Computed values

Task: estimate the HSE06 result for tetragonal BiF₄ (I4/mmm, tetragonal).
Answer: calculated minimum vertical gap between the valence and conduction bands 2.80 eV, calculated Eg^SOC 2.35 eV and calculated min. direct gap (incl. SOC) 2.81 eV